| compound | theory | result |
|---|---|---|
| Cd knock-out event in GaP at −2.2% lattice strain | PBEsol with the dimer method | barrier against return 0.441 eV |
| In primary knock-on atom in InP | VASP (LDA) | barrier against return 0.534 eV; pair's relaxation volume -8.39 Å³ |
| Cd knock-out event in GaSb at −1.5% lattice strain | PBEsol with the dimer method | barrier against return 0.179 eV |
| Zn knock-out event in GaN at +0.5% lattice strain | PBEsol with the dimer method | barrier against return 0.621 eV |
| Al knock-out event in GaAs at +0.3% lattice strain | PBEsol with the dimer method | barrier against return 0.453 eV |
| Tl knocked out of GaSb at +2.2% strain | PBEsol with the dimer method | barrier against return 0.455 eV |
| knock-on displacement of Ga in Si (ε = +1.5%) | PBEsol with the dimer method | barrier against return 1.07 eV |
| Al knock-out event in GaSb at +1.3% lattice strain | PBEsol with the dimer method | barrier against return 0.376 eV |